First-principles data

Formula	Space group	Theory	Lowest zone-centre optic mode frequency (negative when imaginary) [cm^-1]
MoGa₇	Fm3̄m	PET-OMat-S (machine-learned potential)	37.27